DFT results

[r²SCAN] Ru2Al3 in I4/mmm, interstitial bromine (Br_i) diffusion, at the highest saddle for in-plane diffusion in (001), Br coordinated by 5 Al and 1 Ru, host Ru displaced off lattice sites: vibrational energy ħω of Br in the fixed host (lower of two modes across the path) = 27 meV, vibrational energy ħω of Br in the fixed host (higher of two modes across the path) = 41 meV